According to r²SCAN, Bi substituting for Sb in InAlPSb (space group P3m1) (11.1% Bi) has an average DOS within approximately ±0.4 eV of the Fermi level of 0.070 states/eV per atom.